r²SCAN run on TaB2 (space group P6/mmm), Cl migration by the interstitial mechanism, at the highest saddle for diffusion in three dimensions, Cl next to 2 B, host B displaced off the lattice sites (remark: the real crystal is probably full of vacancies, unlike this ideal one) finished: closest Cl-B contact = 1.68 Å, off-center displacement of Cl from the vacancy at the nearest ideal B site = 1.00 Å, chlorine hopping distance = 0.89 Å
HSE06 on r²SCAN geometries run on amorphous Ga-Zn mixed oxide with a molar Ga-to-Zn ratio of 1:2, Zn atom (bonded to 4 O at 1.96 to 2.07 Å), quenched sample no. 7, free of defects (remark: such values missed their lab check; a learned potential made the glass) finished: ⁶⁷Zn quadrupolar coupling constant C_Q = 20.7 MHz
PBEsol ΔSCF on r²SCAN+rVV10 geometries run on bare InP(110), N atom (in NH2; bonded to 2 H, and to In of the surface) of the adsorbed product of the step NH3 → NH2* + H* (NH3 dissociates at a bond to H), coverage 0.68 per nm² (remark: not checked against measurements; the product may have lower forms) finished: N 1s XPS peak shift in binding energy, referenced to N with 3 bonded H neighbours in NH3 vapour = -3.89 eV
RPBE-D3//r²SCAN+rVV10 run on NF3 adsorbed on bare monoclinic HfO2(001), coverage 0.95 per nm², intact (remark: not checked against measurements; the surface is metastable, as it has a lower form; at best metastable, as a reacted form is lower in r2SCAN+rVV10) finished: ΔE_ads (negative means binding) = -0.12 eV
RPBE run on Ge dangling bond back-bonded to three Ge atoms near the HfO2/Ge(001) interface, 0.7 Å into the Ge from interface 2, the lower (001) face of Ge against HfO2, total charge 0, reaction: Ge• + HF → Ge-F + H (remark: one path at one site in one model; not checked against measurements) finished: energy of the separated products relative to the separated reactants = 1.38 eV
harmonic transition-state theory on rev-vdW-DF2 run on reaction Ti(CH3)2(Cp)* → Ti(CH3)(Cp)* + CH3* on Si/Ti-terminated C54-TiSi2(131) (axes a < b < c) (remark: this method missed its lab check on barriers) finished: log10 kf(200 °C) in s⁻¹ = 12.5, log10 kf(300 °C) in s⁻¹ = 12.6, log10 kf(400 °C) in s⁻¹ = 12.6, log10 of the reverse rate coefficient in s⁻¹ per surface site at 300 °C, for unit coverages of the reacting species = 8.2
harmonic transition-state theory on r²SCAN+rVV10//rev-vdW-DF2 run on the reaction MoO2Br2* → MoOBr2* + O* on Si-terminated Mo3Si(110) precovered with 7.4 Cl per nm², 1.35 nm² cell (remark: the same calculation in rev-vdW-DF2 missed its lab check on clean surfaces' barriers; the layer rearranges into a higher form than its reference, and a lower one may exist; the saddle has no imaginary mode on a rigid slab; may be too fast, as any rise to the separated fragments isn't counted) finished: log10 kf(200 °C) in s⁻¹ = 6.0, log10 kf(300 °C) in s⁻¹ = 6.9, log10 kf(400 °C) in s⁻¹ = 7.6
r²SCAN+rVV10//rev-vdW-DF2 run on Si3H8* dissociation to SiH3SiHSiH3* + H* over Si-precovered, Si-terminated TaSi2(10-12) (11.8 adatoms/nm²), slab area 1.53 × 10⁻¹⁴ cm² per cell (remark: not checked against measurements) finished: energy change of the surface reaction, each species adsorbed on its own = -1.47 eV
HSE run on MgO, nearest-neighbor Ga_Mg–Ga_Mg pair, charge-state-specific ground-state geometry (remark: the pair may not be bound; not checked against measurements) finished: ΔE_form at ε_vol = -1.5% (hydrostatic), q = -2, EF at VBM = 468 meV, ΔE_form at ε_vol = +1.5% (hydrostatic), q = -2, EF at VBM = -457 meV, E_f(ε) − E_f(0) for charge state q = -2 with EF at the VBM, biaxial strain ε = -2% in the (001) plane, most favorable orientation = 705 meV, E_f(ε) − E_f(0) for charge state q = -2 with EF at the VBM, biaxial strain ε = +2% in the (001) plane, most favorable orientation = -892 meV, E_form(ε = -1%) − E_form(ε = 0), uniaxial σ ∥ [110], q = -2, EF = EV, lowest-energy orientation = 91 meV, E_form(ε = +1%) − E_form(ε = 0), uniaxial σ ∥ [110], q = -2, EF = EV, lowest-energy orientation = -343 meV
HSE run on GaN, nearest-neighbor Cd_Ga–Ga_i pair, charge-state-specific ground-state geometry (remark: not checked against measurements) finished: Ω_rel for q = +2 with EF at the valence-band maximum = 21.3 Å³, relaxation volume in charge state +2 with the Fermi level at the conduction band minimum = 33.5 Å³, slope of defect formation energy vs. (001) biaxial tensile strain, charge state +2, Fermi level at VBM = -377 meV/%, rate of change of the formation energy with uniaxial-stress tensile strain along [100], q = +2, Fermi energy at the valence band edge, lowest value over orientations = -135 meV/%, formation energy change per unit tensile strain under [100] uniaxial stress, highest value over orientations, q = +2, EF at the valence band maximum = -115 meV/%
LAK on r²SCAN geometries run on amorphous In-Zn mixed oxide with a molar In-to-Zn ratio of 1:2, O atom (bonded to 2 In and 2 Zn; to 1 In and 3 Zn without the defect; 3.75 Å from the defect) at interstitial H (charge -1; as a hydroxyl; nearest metals Zn at 2.5 Å, Zn at 2.5 Å, In at 2.7 Å, In at 2.9 Å and Zn at 3.0 Å) (remark: such values missed their lab check; a learned potential made the glass; it may ionize in a larger cell; metals trap two of the electrons, and in HSE06 such forms are almost never as stable as charge +1; includes a lasting rearrangement of the glass) finished: oxygen-17 quadrupolar coupling C_Q = 3.43 MHz
LAK on r²SCAN geometries run on a-In–Ga–Zn–O with cation ratio In:Ga:Zn = 2:3:1, In atom (bonded to 5 O; to 6 O without the defect; 2.51 Å from the defect) at an O vacancy (charge 0; the missing O was bonded to 2 In and 1 Ga; nearest metals Ga at 1.5 Å, In at 1.7 Å, In at 2.5 Å, Ga at 2.8 Å and Zn at 3.1 Å) (remark: such values missed their lab check, which had only other elements; a learned potential made the glass) finished: ¹¹⁵In quadrupolar coupling constant C_Q = 207 MHz
PBEsol on r²SCAN+rVV10 geometries run on free-standing (100) slab of nonpolar orthorhombic (Pbcn) ZrO2 with 6 cation layers, orientation given for a 5.0 × 5.6 × 5.2 Å bulk cell, each surface with 1 NH in place of 1 O per 29 Å² (remark: not checked against measurements; the Pbcn crystal isn't quite a minimum; it may have no barrier to the lower form; only metastable) finished: surface formation energy (mean of both faces, relative to the crystal and free NH3 and H2O at 0 K) = 2.33 J/m2, E_form referenced to monoclinic P21/c bulk and free molecular NH3 and H2O at 0 K = 865.0 meV per cation
LAK on r²SCAN geometries run on amorphous In-Zn oxide (In:Zn = 2:1), O atom (neighbours In at 2.08 Å (which has 6 O), In at 2.08 Å (6 O), In at 2.15 Å (6 O); 3.44 Å from the defect) at an O vacancy holding one H (charge +1; as H on metal; the missing O was bonded to 3 In; nearest metals In at 2.0 Å, In at 2.3 Å, In at 3.4 Å, In at 3.6 Å and In at 3.8 Å) (remark: such values missed their lab check; a learned potential made the glass) finished: oxygen-17 quadrupolar coupling C_Q = 4.03 MHz, electric-field-gradient (EFG) asymmetry η = 0.64
binary-encounter-Bethe (BEB) theory on G0W0 levels//ωB97X-D3(BJ) run on gaseous LaCl3(NCMe), name: (acetonitrile)trichlorolanthanum (remark: not checked against measurements) finished: total electron impact ionisation cross-section at 100 eV = 21.7 Å², total electron impact ionisation cross-section at 200 eV = 16.7 Å², total electron impact ionisation cross-section at 500 eV = 9.59 Å², total electron impact ionisation cross-section at 1000 eV = 5.75 Å²
LDA run on monoclinic (P21/c) Hf0.5Zr0.5O2 with Sc on 3.12% of cation sites and H on 1.56% of anion sites, stress-free, Zr16Hf15ScO63H SQS supercell, one configuration finished: one third of the trace of the static dielectric tensor at fixed strain = 18.2, minimum principal value of the static relative permittivity tensor at fixed strain = 15.0, second-largest principal static permittivity at constant strain = 19.0, largest principal low-frequency dielectric constant, clamped (fixed strain) = 20.7